Calculated properties

formula & space group & system & functional & remark & result \\
\hline
InBiTe$_2$ & R3m & - & vdW-DF2 & - & average volume per atom 41 Å3/atom \\
BaCaAuBi & F$\bar{4}$3m & - & PBEsol & - & lowest zone-centre optic mode frequency (negative when imaginary) 36.84 cm-1; Δn (n$_e$ − n$_o$) 0.000 \\
B1 sodium bromide & - & applied [110]–[001] shear of +2.25% & WC & - & strain energy per atom 0.376 meV atom⁻¹; shear stress 0.202 GPa \\
Ti$_4$Pt$_4$Si$_3$Ge & P$\bar{4}$3m & - & mBEEF & - & average volume per atom 17 Å3/atom \\
LiTlSSe & I2$_1$2$_1$2$_1$ & - & PBEsol & - & computed E$_{gap}$ 1.0 eV \\
BeZnSi$_2$As$_4$ & I$\bar{4}$2m & - & PBEsol & without LO-TO splitting & highest Γ-point phonon frequency 536 cm-1 \\
Cu3VSe3Te & R3m & on the lattice of Cu3VS3Te & PBEsol & without LO-TO splitting & highest Γ-point phonon frequency 350 cm-1 \\
Ag$_2$Ni$_3$In & R$\bar{3}$m & - & HSE06 & - & computed E$_{gap}$ 0.0 eV \\
NbNiSn & F$\bar{4}$3m & - & MACE-MPA-0 (machine-learned potential) & - & shear modulus (VRH average) 78.09 GPa; Young's modulus (Voigt–Reuss–Hill average) 202.8 GPa; c$_{11}$ 270.0 GPa; c$_{12}$ 116.4 GPa; c$_{44}$ 78.99 GPa; polycrystalline Poisson's ratio ν (Hill average) 0.298 \\
Ag$_2$ZnSnTe$_4$ & I$\bar{4}$ & +2.25% biaxial strain in (001), no Poisson relaxation & PET-OMat-S (machine-learned potential) & - & lowest zone-centre optic mode frequency (negative when imaginary) 33.12 cm-1 \\
La$_2$Zn$_3$InAl$_4$ & Amm2 & - & LDA & - & formation enthalpy -0.5 eV/atom \\
Na$_2$Pb$_2$S$_3$ & C2/m & - & LDA & - & lowest zone-centre optic mode frequency (negative when imaginary) 53.38 cm-1 \\
Y$_2$PdCuAl$_4$ & Amm2 & - & PET-MAD-S 1.6 (machine-learned potential) & - & formation enthalpy -0.7 eV/atom \\
YPd$_7$ & Fm$\bar{3}$m & - & GFN1-xTB (tight binding) & - & incompressibility 126 GPa \\
SrPb$_4$Se$_4$S & Immm & - & GAM & doubtful & average electron effective mass 0.39 m_0 \\
V$_2$Sn & I4/mmm & -2% biaxial strain parallel to (100) & r2SCAN+SOC & - & average volume per atom 15 Å3/atom \\
Sc3Si & Pm-3m & - & LDA & - & D(E) averaged from about 0.2 eV below to about 0.2 eV above E$_F$ 1.427 states/eV per atom; average electron speed at the Fermi level 2.382 10⁵ m/s \\
Au$_2$In$_2$CuSb & R3m & - & AM05 & - & D(E) averaged from about 0.2 eV below to about 0.2 eV above E$_F$ 0.369 states/eV per atom \\
ZnInAl & P4/nmm & - & rev-vdW-DF2 & doubtful & D(E) averaged from about 0.4 eV below to about 0.4 eV above E$_F$ 0.335 states/eV per atom \\
Ir$_2$ZnGa & P4/mmm & - & LDA & - & incompressibility 263 GPa \\
SrNi$_2$F$_6$ & P$\bar{3}$1m & - & LDA & - & maximum site-projected spin moment 1.641 Bohr magnetons \\
In$_3$GaP$_3$As & Pm & - & PBEsol & - & computed smallest valence-to-conduction band gap at the same k-point 0.397 eV \\
V10InGa & C2/m & -1% biaxial strain in the (100) plane & PET-OMAD-S (machine-learned potential) & - & strain energy per atom 2.296 meV atom⁻¹; average in-plane normal stress (+ tensile, − compressive) -2.650 GPa \\
SrBiS2Cl & C2/m & - & PET-MAD-S 1.6 (machine-learned potential) & - & average volume per atom 29 Å3/atom \\